DFT results

1. MnFe3PtNi3 (space group #44), substitutional zinc on the nickel site (site 2 of 3), doped with 16.7% zinc: AM05 density of states within about 0.4 eV of the Fermi level 1.024 states/eV per atom, spin polarisation near the Fermi level -9.81 %, net spin moment of the cell 24.23 μB, largest spin moment on one atom 2.772 μB